crystal & symmetry & case & theory & remark & result & measured \\
\hline
Li2TeO4 & Cmcm & - & r2SCAN+D3(BJ) & doubtful & hole mass (harmonic mean over directions) 2.492 m_e & - \\
monoclinic MoTi$_{4}$W$_{3}$Si$_{8}$ & Pm & +1.6% biaxial strain in the (010) plane & r2SCAN meta-GGA & - & density of states within about 0.4 eV of the Fermi level 0.607 states/eV per atom; energy relative to the unstrained cell 6.086 meV/atom; mean in-plane stress, positive in tension 3.895 GPa & - \\
ZrVSe2Te2 & Pm & - & PBE+D3(BJ) & - & density of states within about 0.2 eV of the Fermi level 0.520 states/eV per atom; spin polarisation near the Fermi level 56.08 %; largest spin moment on one atom 1.338 μB & - \\
14H-SiC & P3m1 & -1.6% uniaxial strain along [1-100] & GGA-PBEsol & - & mean electron mass 0.45 m_e & unstrained SiC (phase not stated): electron mass = 0.6 m_e (mean value) \\